Simulation summary

Within a mean-field microkinetic model on RPBE//rev-vdW-DF2 (worse than guessing on published processes), thermal ALD of Cu on Cu(111) from Cu(P(CH3)3)(acac), then O2, then H2 (doses: 10 Pa for 2 s then 100 Pa for 10 s then 100 Pa for 10 s, with 5 s purges, acac: acetylacetonate) (remark: this model missed its lab check; the model has no sink for the precursor's carbon, so any that stays limits growth; saturation is unsure, as dense layers rebuild the surface; no growth of Cu, with solid Cu2O favoured; that may be false, as this functional puts deposition too far uphill) is found to have a net growth per cycle (GPC) of Cu at 100 °C of 0.00 atoms/nm² and a net growth per cycle (GPC) of Cu at 200 °C of 0.00 atoms/nm².